We ran r²SCAN on CaTaN₂ [P6₃/mmc, hexagonal] and found that its mass per unit volume is 8.61 g/cc, its decomposition energy ΔEd (compound minus competing phases) is 29 meV per atom, its E_coh is 6.32 eV atom⁻¹ and its Fermi-level density of states is 0.32 per eV per atom.
When Tm₃ScTe₆ [C2/m, monoclinic] is calculated with r2SCAN, of the electrons alone, at long wavelengths, the refractive index (RI) is 3.063 and the birefringence is 0.053.
We ran GW (G0W0@r2SCAN) on spinel CdRh₂O₄ and found that its calculated energy band gap is 2.2 eV.
When NdAgTe2 [P21212] (temperature: 300) is calculated with Boltzmann equation in r2SCAN, the mean phonon thermal conductivity at 300 K calculated with the r2SCAN functional is 0.64 W m⁻¹ K⁻¹, the lattice thermal conductivity along the least conductive direction at 300 K (BTE, r2SCAN) is 0.63 W m⁻¹ K⁻¹, the max/min LTC anisotropy at 300 K (DFT-r2SCAN + BTE) is 1.04, the r2SCAN Boltzmann-equation mean phonon linewidth relative to frequency at 300 K is 6.9 % and the wave-like tunneling fraction of the lattice thermal conductivity at 300 K from the Boltzmann transport equation with r2SCAN is 37 %.
We ran r²SCAN on LuNiSn₄ [Cmcm, orthorhombic] and found that its mass per unit volume is 8.70 g/cc, its decomposition energy ΔEd (compound minus competing phases) is 2 meV per atom, its E_coh is 4.00 eV atom⁻¹ and its Fermi-level density of states is 0.30 per eV per atom.
When Ba₂SiP₄ [I4̄2d, tetragonal] is calculated with r2SCAN+rVV10, the average electron effective mass is 0.82 m0.
When NaAlSnS₄ [I4̄, tetragonal] is calculated with r2SCAN+rVV10, the average volume per atom is 25 Å^3/atom.
When LiAg₂ [P3̄m1, trigonal] is calculated with r2SCAN+rVV10, the average volume per atom is 16 Å^3/atom.
When cubic rubidium hexafluorotitanate(IV) is calculated with r²SCAN, the calculated minimum direct band gap is 5.66 eV.
When scandium oxide chloride (ScOCl) [R3̄m, rhombohedral] is calculated with r²SCAN, the r2SCAN-calculated ε_inf is 3.71.
We ran PBE0 on Y₂TiSiO₇ [Cm, monoclinic] and found that its average volume per atom is 14 Å^3/atom.
We ran r²SCAN on Mn3CuAu [I4mm] and found that its net magnetization is 0.0 μ_B/atom.
We ran r2SCAN+rVV10 on AgInP₂Se₆ [R3, rhombohedral] and found that its average electron effective mass is 0.25 m0.
When CsZrBrCl₆ [P1̄, triclinic] is calculated with r2SCAN+rVV10, the average volume per atom is 30 Å^3/atom.
When K₂Au₃BH₄ [P3, trigonal] is calculated with r2SCAN+rVV10, the average volume per atom is 18 Å^3/atom.
We ran r2SCAN+rVV10 on K₂HgTe₂ [Ibam, orthorhombic] and found that its minimum optical phonon frequency at q = 0 is 38 cm-1 and its max. Gamma-point phonon frequency (incl. LO/TO splitting) is 150 cm-1.
When KPd₃As₄ [P6/mmm, hexagonal] is calculated with GGA-PBE, the formation enthalpy is -0.2 eV atom⁻¹.
We ran r²SCAN on PtBe [P4/mmm, tetragonal] and found that its formation enthalpy is -0.8 eV atom⁻¹.
When PbHfSe₃ [Cmcm, orthorhombic] is calculated with r²SCAN, the mass per unit volume is 7.89 g/cc, the decomposition energy ΔEd (compound minus competing phases) is 49 meV per atom and the E_coh is 4.51 eV atom⁻¹.
When tellurium(IV) oxide (TeO₂) [P2₁, monoclinic] is calculated with r2SCAN+rVV10, the static dielectric constant is 16. In the lab, TeO2 (P41212) shows a static permittivity of 23.4 (single crystal, 298 K).
When ReBe₁₂ [I4/mmm, tetragonal] is calculated with r²SCAN, the mass per unit volume is 4.58 g/cc, the decomposition energy ΔEd (compound minus competing phases) is -7 meV per atom, the E_coh is 4.20 eV atom⁻¹ and the Fermi-level density of states is 0.17 per eV per atom.
When LiCuAs [P4/nmm] is calculated with r²SCAN, the mass per unit volume is 5.29 g/cc, the decomposition energy ΔEd (compound minus competing phases) is -17 meV per atom, the E_coh is 3.22 eV atom⁻¹ and the Fermi-level density of states is 0.33 per eV per atom.
We ran r²SCAN on Cs2SbF7 [Fm-3m] and found that its average volume per atom is 21 Å^3/atom.
We ran GGA-PBEsol on LiMg₂Pt₂ [Immm, orthorhombic] and found that its room-temperature resistivity is 6 μΩ cm.